formula & case & method & remark & C_Q (e²qQ/h) of ⁷¹Ga [MHz] & EFG tensor asymmetry \\
\hline
amorphous InGaZnO4 (a-InGaZnO4) & Ga atom (bonded to 4 O; 3.55 Å from the defect) at an O vacancy holding one H (charge +1; as H on metal; the missing O was bonded to 2 In and 2 Zn; nearest metals In at 2.0 Å, Zn at 2.2 Å, Zn at 2.2 Å, In at 2.6 Å and Zn at 3.2 Å) & r2SCAN & such values missed their lab check; a learned potential made the glass & 8.2 & 0.34 \\